First-principles data

[HSE06] K1 Li2 Na2 Rb3 Te4 in Fmm2, no. 42: mixing enthalpy with respect to P-4m2 K2NaLiTe2 and P-4m2 Rb2NaLiTe2 = 1.835 meV per atom
[MGGAC] Ba2 In1 Lu1 O5 in Cm, no. 8: electron band mass = 0.43 m_e
[HSE06] ScZrIn, (100) film, about 8 Å thick, with Tl for the outermost In: calculated bandgap = 0.00 eV
[PBEsol] Hf1 Pd6 Zn5 in Cmmm, no. 65, neutral Hf-on-Zn antisite defect (site 1 of 3), 36-atom cell: N(E) within ~0.4 eV of EF = 0.400 states/eV per atom
[r²SCAN] Al3 As7 Ga1 In3 in Imm2, no. 44, neutral As vacancy (site 6 of 7), 28-atom cell: calculated widest band gap in the vicinity of the Fermi level = 0.345 eV, calculated energy of the lowest unoccupied state relative to the highest occupied state = 0.000 eV
[PBEsol] Ga3 Hf3 Zn1 in C2/m, no. 12: calculated bandgap = 0.00 eV
[r²SCAN] Ga1 Pu3(111) surface in Pm-3m, no. 221, 5.1 Å film (remark: not the ground state; doubtful: it includes the strain energy of another functional's geometry): γ_surf = 1.12 J/m^2
[HSEsol] Cu2 Ni1 Pd1(11-20) surface in R-3m, no. 166, 7.8 Å film: total magnetic moment per atom = 0.20 μ_B/atom